{"formula": "intermetallic TaRuNi₄", "sg": "F4̄3m", "xc": "AM05", "total magnetic moment per atom [μ_B/atom]": 0.16}